Relaxed structures from a DFT study of the W vacancy at the 1/2⟨111⟩ edge dislocation in W (Im-3m)

They can include metastable forms and reference structures, such as a clean host or a free molecule. Learned potentials proposed many of the starting structures, and made any amorphous part.

The defect in the dipole's cell (W608), relaxed in PBEsol with the first 428 atoms held:
608
Lattice="39.8148 0 0 0.4843 31.2347 -2.5757 0 0 7.7272" pbc="T T T"
W 19.298 15.622 -1.289
W 0.711 15.689 -1.291
W 3.355 15.82 -1.294
W 16.659 15.759 -1.286
W 6.01 15.929 -1.294
W 14.012 15.882 -1.284
W 8.679 15.984 -1.291
W 11.351 15.967 -1.287
W 3.272 20.339 -1.292
W 16.762 20.297 -1.286
W 5.967 20.417 -1.292
W 11.377 20.444 -1.288
W 14.076 20.389 -1.286
W 8.672 20.455 -1.29
W 3.152 24.807 -1.289
W 16.925 24.777 -1.291
W 5.909 24.88 -1.291
W 8.663 24.918 -1.29
W 11.415 24.911 -1.289
W 14.168 24.861 -1.289
W 19.92 29.047 -1.291
W 40.011 29.091 -1.287
W 3.028 29.21 -1.289
W 17.08 29.177 -1.29
W 5.849 29.31 -1.29
W 14.257 29.289 -1.29
W 8.653 29.368 -1.291
W 11.45 29.361 -1.29
W 5.374 9.097 -0.057
W 7.901 9.272 -0.063
W 0.574 0.068 -0.001
W 17.627 0.074 -0.002
W 3.426 0.197 -0.001
W 14.772 0.211 -0.003
W 6.273 0.311 -0.003
W 11.928 0.324 0
W 9.102 0.365 -0.002
W 26.237 4.12 -0.001
W 29.012 4.095 0
W 31.789 4.123 0.001
W 23.455 4.192 0
W 34.573 4.195 0
W 20.657 4.295 0.002
W 37.372 4.295 -0.003
W 0.37 4.408 -0.006
W 17.84 4.415 0.005
W 3.21 4.536 -0.01
W 14.991 4.553 0.006
W 6.105 4.687 -0.01
W 12.079 4.715 -0.001
W 9.093 4.819 0
W 23.569 8.638 -0.002
W 26.292 8.576 -0.002
W 29.019 8.553 -0.001
W 31.748 8.574 0.001
W 34.474 8.634 0.002
W 20.855 8.729 0.001
W 37.193 8.722 -0.002
W 18.154 8.838 0.008
W 39.901 8.827 -0.008
W 2.76 8.949 -0.023
W 15.489 8.968 0.026
W 10.375 9.293 0.041
W 37.052 13.234 0.002
W 21.007 13.252 -0.003
W 18.364 13.384 -0.001
W 39.701 13.363 0
W 2.523 13.502 -0.004
W 15.731 13.528 0.002
W 5.157 13.643 -0.005
W 7.801 13.742 -0.004
W 13.098 13.666 0.002
W 10.452 13.753 0
W 18.472 17.949 0.001
W 2.43 18.047 -0.005
W 5.097 18.148 -0.005
W 15.82 18.071 0.002
W 7.779 18.21 -0.003
W 10.468 18.217 0
W 13.151 18.166 0.002
W 18.644 22.481 -0.005
W 2.308 22.552 -0.002
W 5.031 22.632 -0.004
W 15.933 22.578 -0.001
W 7.758 22.681 -0.003
W 10.486 22.687 -0.001
W 13.212 22.651 0
W 18.875 26.91 -0.005
W 2.158 26.983 0
W 16.072 27.02 -0.002
W 4.952 27.076 -0.002
W 7.733 27.134 -0.003
W 10.508 27.145 -0.002
W 13.285 27.104 -0.001
W 21.919 31.124 0
W 36.119 31.087 -0.002
W 38.972 31.217 -0.001
W 12.895 9.13 0.063
W 7.845 6.914 1.249
W 25.276 1.925 1.288
W 28.078 1.872 1.288
W 30.875 1.887 1.288
W 22.458 2.027 1.288
W 33.685 1.962 1.288
W 36.509 2.071 1.286
W 19.623 2.152 1.289
W 39.346 2.193 1.285
W 2.385 2.325 1.284
W 16.77 2.29 1.288
W 13.895 2.44 1.286
W 5.261 2.468 1.286
W 8.141 2.579 1.282
W 11.014 2.568 1.288
W 28.098 6.325 1.287
W 30.85 6.332 1.288
W 22.591 6.436 1.289
W 25.346 6.362 1.287
W 33.605 6.383 1.288
W 19.829 6.534 1.292
W 36.365 6.465 1.286
W 17.058 6.646 1.3
W 39.13 6.564 1.281
W 2.091 6.674 1.271
W 4.908 6.789 1.259
W 14.248 6.765 1.31
W 11.331 6.902 1.325
W 25.418 10.831 1.284
W 28.12 10.79 1.286
W 30.826 10.796 1.288
W 33.528 10.847 1.29
W 22.728 10.913 1.284
W 36.219 10.936 1.29
W 20.054 11.022 1.287
W 38.894 11.047 1.287
W 17.401 11.149 1.293
W 1.731 11.175 1.279
W 4.355 11.326 1.27
W 14.775 11.3 1.302
W 6.958 11.479 1.267
W 9.565 11.543 1.288
W 12.173 11.461 1.306
W 20.178 15.576 1.285
W 38.766 15.598 1.287
W 1.592 15.734 1.284
W 17.539 15.714 1.289
W 14.896 15.844 1.292
W 4.239 15.86 1.281
W 12.24 15.945 1.29
W 6.899 15.955 1.283
W 9.57 15.986 1.287
W 1.483 20.271 1.284
W 17.653 20.261 1.288
W 4.169 20.369 1.283
W 6.868 20.435 1.285
W 12.278 20.431 1.289
W 14.973 20.361 1.29
W 9.574 20.457 1.287
W 1.309 24.746 1.289
W 17.845 24.745 1.283
W 4.072 24.835 1.286
W 15.086 24.836 1.286
W 6.828 24.898 1.285
W 9.58 24.921 1.286
W 12.332 24.899 1.287
W 20.871 29.001 1.285
W 1.141 29.131 1.288
W 18.025 29.135 1.285
W 3.97 29.246 1.286
W 6.786 29.336 1.285
W 12.383 29.343 1.285
W 15.196 29.255 1.286
W 9.586 29.374 1.285
W 3.644 8.994 2.544
W 6.228 9.16 2.504
W 8.746 9.3 2.54
W 18.579 0.028 2.575
W 1.525 0.112 2.575
W 4.377 0.238 2.574
W 15.724 0.166 2.573
W 7.218 0.338 2.571
W 12.874 0.291 2.574
W 10.042 0.362 2.574
W 27.163 4.106 2.575
W 29.937 4.099 2.576
W 32.716 4.143 2.576
W 24.384 4.164 2.575
W 35.505 4.226 2.575
W 21.591 4.258 2.577
W 38.308 4.331 2.572
W 1.313 4.449 2.568
W 18.781 4.373 2.579
W 15.946 4.505 2.583
W 4.167 4.583 2.566
W 7.089 4.737 2.574
W 13.058 4.661 2.581
W 10.076 4.81 2.566
W 24.476 8.614 2.573
W 27.2 8.563 2.574
W 29.928 8.555 2.576
W 32.656 8.59 2.577
W 21.758 8.696 2.575
W 35.381 8.661 2.577
W 19.052 8.8 2.581
W 38.098 8.755 2.572
W 0.982 8.865 2.564
W 16.375 8.921 2.593
W 13.754 9.07 2.625
W 11.222 9.255 2.642
W 21.891 13.211 2.572
W 19.244 13.339 2.574
W 37.936 13.276 2.577
W 0.766 13.408 2.574
W 16.608 13.479 2.577
W 3.401 13.55 2.571
W 13.976 13.623 2.578
W 6.037 13.683 2.571
W 11.336 13.732 2.577
W 8.685 13.758 2.573
W 19.353 17.905 2.576
W 0.66 17.966 2.572
W 16.705 18.033 2.577
W 3.317 18.084 2.57
W 14.043 18.138 2.578
W 5.99 18.174 2.571
W 8.675 18.219 2.573
W 11.364 18.205 2.576
W 16.838 22.548 2.574
W 3.215 22.581 2.572
W 14.12 22.63 2.576
W 5.939 22.653 2.572
W 8.667 22.688 2.573
W 11.395 22.68 2.575
W 19.814 26.871 2.57
W 40.102 26.911 2.577
W 3.09 27.016 2.574
W 17.005 26.986 2.572
W 5.88 27.1 2.573
W 8.658 27.144 2.573
W 11.433 27.137 2.574
W 14.212 27.08 2.574
W 22.871 31.078 2.576
W 37.07 31.13 2.574
W 20.015 31.216 2.575
W 3.022 6.712 3.841
W 5.87 6.835 3.829
W 5.223 11.382 3.842
W 7.826 11.514 3.846
W 26.212 1.9 3.864
W 29.01 1.869 3.864
W 31.81 1.906 3.864
W 23.399 1.989 3.863
W 34.625 1.996 3.863
W 20.57 2.109 3.864
W 37.454 2.111 3.861
W 0.48 2.236 3.86
W 17.724 2.243 3.864
W 3.342 2.372 3.86
W 14.856 2.39 3.862
W 6.223 2.512 3.862
W 11.973 2.532 3.86
W 9.099 2.584 3.859
W 26.263 6.345 3.862
W 29.015 6.322 3.863
W 31.768 6.345 3.864
W 23.51 6.408 3.863
W 34.524 6.407 3.863
W 20.75 6.499 3.866
W 37.286 6.497 3.86
W 0.238 6.599 3.854
W 17.984 6.607 3.872
W 15.193 6.724 3.884
W 8.96 6.919 3.85
W 12.319 6.864 3.899
W 26.318 10.813 3.861
W 29.022 10.786 3.862
W 31.728 10.808 3.864
W 23.624 10.882 3.859
W 34.427 10.874 3.866
W 20.943 10.983 3.861
W 37.113 10.971 3.865
W 18.283 11.105 3.866
W 39.78 11.088 3.86
W 2.609 11.222 3.852
W 15.648 11.246 3.874
W 13.041 11.413 3.883
W 10.437 11.53 3.874
W 39.646 15.643 3.862
W 18.419 15.668 3.863
W 2.473 15.778 3.858
W 15.778 15.802 3.867
W 5.124 15.897 3.857
W 13.127 15.916 3.867
W 7.788 15.974 3.86
W 10.46 15.981 3.864
W 18.542 20.222 3.863
W 2.377 20.306 3.859
W 15.868 20.331 3.865
W 5.068 20.395 3.859
W 7.77 20.447 3.861
W 13.178 20.412 3.865
W 10.476 20.453 3.863
W 18.767 24.71 3.857
W 2.231 24.778 3.863
W 16.005 24.808 3.861
W 4.99 24.859 3.861
W 7.746 24.911 3.861
W 10.498 24.919 3.862
W 13.25 24.882 3.862
W 39.063 29.049 3.864
W 18.971 29.092 3.86
W 2.086 29.171 3.863
W 16.137 29.217 3.861
W 4.91 29.28 3.861
W 13.319 29.319 3.861
W 7.72 29.356 3.861
W 10.518 29.371 3.861
W 16.676 0.12 5.149
W 5.325 0.277 5.149
W 13.822 0.253 5.149
W 8.161 0.356 5.148
W 36.438 4.259 5.149
W 39.246 4.369 5.146
W 2.259 4.491 5.142
W 5.133 4.634 5.141
W 11.078 4.768 5.137
W 25.384 8.593 5.149
W 39.001 8.79 5.146
W 1.873 8.905 5.135
W 4.513 9.043 5.108
W 7.064 9.223 5.073
W 22.777 13.173 5.147
W 20.125 13.295 5.148
W 1.645 13.455 5.149
W 4.278 13.598 5.146
W 6.918 13.717 5.147
W 1.544 18.008 5.147
W 4.206 18.118 5.146
W 6.884 18.195 5.147
W 17.742 22.515 5.148
W 4.122 22.608 5.147
W 6.848 22.669 5.148
W 17.939 26.949 5.147
W 6.806 27.119 5.148
W 9.583 27.148 5.149
W 15.141 27.052 5.149
W 39.438 0.025 5.15
W 2.475 0.155 5.151
W 10.984 0.347 5.151
W 25.311 4.14 5.151
W 28.088 4.098 5.151
W 30.863 4.108 5.152
W 22.524 4.224 5.152
W 33.644 4.167 5.151
W 19.72 4.334 5.154
W 16.896 4.459 5.158
W 14.028 4.606 5.156
W 8.095 4.783 5.159
W 28.11 8.556 5.15
W 30.838 8.562 5.152
W 33.565 8.611 5.153
W 22.663 8.666 5.15
W 36.287 8.69 5.151
W 19.952 8.763 5.154
W 17.263 8.878 5.163
W 14.616 9.017 5.187
W 12.057 9.2 5.225
W 9.556 9.3 5.156
W 38.819 13.319 5.152
W 17.486 13.431 5.151
W 14.854 13.577 5.154
W 12.218 13.703 5.154
W 9.568 13.762 5.15
W 17.589 17.992 5.153
W 14.932 18.106 5.154
W 9.572 18.221 5.15
W 12.259 18.189 5.153
W 1.403 22.52 5.151
W 15.027 22.606 5.151
W 9.577 22.69 5.15
W 12.304 22.668 5.151
W 1.223 26.947 5.152
W 4.022 27.047 5.15
W 12.358 27.123 5.15
W 20.968 31.17 5.151
W 38.021 31.173 5.15
W 27.145 1.883 6.44
W 29.943 1.875 6.44
W 32.746 1.932 6.439
W 24.338 1.955 6.439
W 35.567 2.032 6.438
W 21.515 2.067 6.44
W 18.675 2.197 6.44
W 38.399 2.151 6.436
W 1.431 2.28 6.436
W 15.814 2.339 6.439
W 4.301 2.42 6.437
W 12.933 2.49 6.436
W 7.182 2.55 6.436
W 10.057 2.582 6.439
W 27.181 6.332 6.438
W 29.933 6.325 6.439
W 24.428 6.383 6.439
W 32.686 6.362 6.44
W 35.444 6.435 6.438
W 21.671 6.467 6.441
W 38.208 6.53 6.435
W 1.163 6.636 6.426
W 18.907 6.569 6.446
W 3.961 6.749 6.413
W 6.849 6.882 6.393
W 27.219 10.799 6.437
W 29.924 10.788 6.439
W 32.629 10.825 6.441
W 21.835 10.947 6.436
W 24.52 10.855 6.435
W 35.324 10.903 6.442
W 38.005 11.008 6.439
W 0.849 11.131 6.433
W 19.167 11.063 6.44
W 16.523 11.196 6.447
W 3.483 11.273 6.424
W 6.089 11.435 6.417
W 8.694 11.537 6.429
W 16.128 6.685 6.456
W 13.293 6.811 6.466
W 10.273 6.922 6.451
W 13.906 11.357 6.457
W 11.304 11.501 6.455
W 29.914 19.69 -1.286
W 27.316 19.752 -1.296
W 32.511 19.792 -1.28
W 24.721 19.907 -1.302
W 35.107 19.966 -1.279
W 22.096 20.06 -1.295
W 37.739 20.116 -1.286
W 0.587 20.236 -1.291
W 19.44 20.185 -1.289
W 28.286 24.32 -1.3
W 31.678 24.337 -1.272
W 25.311 24.434 -1.308
W 34.595 24.48 -1.272
W 22.479 24.556 -1.303
W 37.412 24.602 -1.28
W 0.381 24.712 -1.286
W 19.694 24.671 -1.296
W 28.533 28.653 -1.29
W 31.394 28.671 -1.282
W 25.659 28.758 -1.285
W 34.273 28.804 -1.289
W 22.779 28.905 -1.289
W 37.152 28.955 -1.288
W 29.023 13.024 -0.002
W 31.712 13.048 0.001
W 23.665 13.143 -0.004
W 26.337 13.06 -0.004
W 34.39 13.124 0.003
W 29.03 17.481 -0.002
W 31.676 17.53 0.01
W 26.39 17.552 -0.004
W 34.314 17.647 0.004
W 23.759 17.687 -0.001
W 21.121 17.823 0.001
W 36.948 17.791 0.001
W 39.59 17.926 -0.003
W 29.118 21.944 0.009
W 31.554 21.985 0.047
W 26.614 22.058 -0.047
W 24.035 22.239 -0.019
W 34.066 22.191 0.033
W 36.703 22.337 0.015
W 21.361 22.369 -0.009
W 39.398 22.453 0.003
W 30.466 26.418 0.005
W 27.503 26.477 0.013
W 24.568 26.641 -0.005
W 33.422 26.58 0.004
W 36.313 26.74 0.005
W 21.702 26.782 -0.006
W 39.155 26.869 0.002
W 27.61 30.897 0
W 30.433 30.879 0.001
W 24.77 30.993 0
W 33.263 30.955 0.001
W 25.472 15.338 1.284
W 28.136 15.265 1.285
W 30.806 15.27 1.289
W 33.471 15.346 1.289
W 22.822 15.452 1.285
W 36.123 15.467 1.289
W 28.197 19.718 1.287
W 30.764 19.753 1.306
W 25.607 19.866 1.282
W 33.354 19.869 1.308
W 22.984 20.02 1.281
W 35.968 20.027 1.296
W 20.33 20.145 1.286
W 38.621 20.159 1.29
W 29.44 24.216 1.33
W 26.287 24.387 1.259
W 32.652 24.366 1.327
W 23.419 24.514 1.273
W 35.533 24.521 1.306
W 20.621 24.633 1.28
W 38.341 24.64 1.295
W 29.488 28.647 1.288
W 26.617 28.718 1.289
W 32.353 28.709 1.29
W 23.736 28.857 1.288
W 35.236 28.857 1.287
W 38.107 29.001 1.289
W 27.742 22.071 2.498
W 25.004 22.206 2.541
W 27.231 13.042 2.573
W 29.919 13.025 2.575
W 24.554 13.111 2.572
W 32.606 13.069 2.577
W 35.279 13.159 2.578
W 27.27 17.518 2.575
W 29.916 17.485 2.576
W 24.636 17.642 2.573
W 32.56 17.552 2.575
W 35.192 17.695 2.576
W 22 17.779 2.574
W 37.827 17.838 2.574
W 32.108 22.11 2.649
W 22.279 22.329 2.56
W 34.849 22.254 2.597
W 19.562 22.444 2.569
W 37.58 22.379 2.584
W 0.487 22.488 2.577
W 28.491 26.435 2.582
W 31.45 26.464 2.578
W 25.535 26.589 2.573
W 34.389 26.637 2.577
W 22.652 26.738 2.569
W 37.265 26.786 2.579
W 28.552 30.88 2.575
W 31.373 30.896 2.578
W 25.72 30.954 2.576
W 34.212 30.994 2.576
W 29.059 19.739 3.846
W 26.471 19.821 3.84
W 23.862 19.97 3.849
W 27.266 24.333 3.82
W 24.365 24.477 3.839
W 21.549 24.595 3.85
W 26.361 15.31 3.861
W 29.028 15.26 3.862
W 31.698 15.284 3.865
W 23.705 15.412 3.86
W 34.358 15.382 3.866
W 21.062 15.537 3.862
W 37.004 15.51 3.864
W 31.628 19.752 3.862
W 34.22 19.92 3.867
W 21.217 20.105 3.857
W 36.85 20.075 3.865
W 39.509 20.199 3.862
W 30.576 24.228 3.85
W 33.63 24.431 3.884
W 36.475 24.56 3.872
W 39.269 24.676 3.867
W 27.577 28.677 3.863
W 30.442 28.654 3.869
W 24.697 28.807 3.865
W 33.314 28.758 3.864
W 36.196 28.907 3.862
W 21.823 28.953 3.862
W 28.127 13.03 5.149
W 25.444 13.082 5.147
W 28.155 17.507 5.141
W 25.514 17.599 5.146
W 22.88 17.733 5.147
W 38.707 17.883 5.148
W 28.255 21.951 5.114
W 25.76 22.134 5.102
W 23.146 22.284 5.127
W 20.461 22.407 5.143
W 32.433 26.514 5.146
W 23.605 26.691 5.145
W 20.757 26.825 5.145
W 30.816 13.033 5.152
W 33.499 13.094 5.154
W 36.166 13.196 5.154
W 30.801 17.494 5.152
W 33.437 17.595 5.153
W 36.069 17.743 5.15
W 20.24 17.867 5.151
W 30.685 21.947 5.175
W 33.197 22.122 5.181
W 35.806 22.292 5.161
W 38.495 22.417 5.155
W 29.471 26.412 5.153
W 26.507 26.535 5.15
W 35.355 26.691 5.155
W 38.212 26.829 5.153
W 26.666 30.921 5.151
W 29.492 30.874 5.152
W 32.317 30.923 5.154
W 23.821 31.035 5.153
W 35.162 31.037 5.152
W 27.246 15.283 6.435
W 29.918 15.259 6.439
W 32.587 15.312 6.442
W 24.587 15.373 6.434
W 35.242 15.423 6.442
W 21.941 15.494 6.437
W 37.885 15.555 6.439
